Task: estimate the r²SCANh result for Ba7CuAl17Se32 (P1, #1).
Answer: ΔH_f -1.45 eV/atom

Q: What does optB86b-vdW give for CsTi2Ta2Ru7Sb6 (I-4m2)?
A: The ΔH_f is -0.29 eV/atom.

Q: What does r²SCAN+D4 give for V2MoO8 (P-3m1, #164)?
A: The ΔH_f is -2.28 eV/atom.

Q: What does r²SCAN+rVV10 give for In8Bi (P-31m, #162)?
A: The ΔH_f is 0.03 eV/atom.

Q: What does r2SCAN give for MnCo5Pt4 (C2/m, #12)?
A: The ΔH_f is -0.19 eV/atom.

Task: estimate the r²SCAN+rVV10 result for CsRb3Cd4Cl12 (Pm).
Answer: ΔH_f -1.82 eV/atom

Q: What does r²SCAN+U give for Sr16Co7PtMo8O48 (P-1, #2)?
A: The ΔH_f is -2.46 eV/atom.

Q: What does r²SCAN+rVV10 give for GaRhTe3 (R3m, #160)?
A: The ΔH_f is -0.39 eV/atom.

Task: estimate the r²SCAN+rVV10 result for HgGeTeO6 (P312, #149).
Answer: ΔH_f -1.24 eV/atom

Q: What does r2SCAN give for Ba4Sc2Hf2O11 (Ima2, #46)?
A: The ΔH_f is -3.52 eV/atom.

Task: estimate the r2SCAN result for Mg2Cu3Ga (P4132, #213).
Answer: ΔH_f -0.23 eV/atom

Q: What does r²SCANh give for Sr3Cd2As2Se2 (R-3m, #166)?
A: The ΔH_f is -1.52 eV/atom.